r2SCAN run on calcium iridium gallium arsenide (CaIr2GaAs) (space group P4/nmm) finished: average interband contribution to Im(ε) in the 800–2500 nm range = 30
r2SCAN run on MgNiSn2 intermetallic (space group Cmmm) finished: average interband contribution to Im(ε) in the 800–2500 nm range = 25
r2SCAN run on Y3Pd2In (space group P4/mmm) finished: average interband contribution to Im(ε) in the 800–2500 nm range = 23
r2SCAN run on TiZn2In intermetallic (space group P4/mmm) finished: average interband contribution to Im(ε) in the 800–2500 nm range = 19